Computed values

With PET-OMat-S (machine-learned potential), we obtain for orthorhombic CaS3 in Pmm2 a volume per atom of 22 Å^3/atom.